DFT results

- Ba2AlO3F (space group #129): r2SCAN with spin–orbit coupling valence spin splitting 0.00 meV, valence spin splitting coefficient α 0.00 eV Å, conduction spin splitting 0.00 meV, conduction spin splitting coefficient α 0.00 eV Å
- BaAlOsO6 (space group #149): HSE06 computed least direct gap 1.87 eV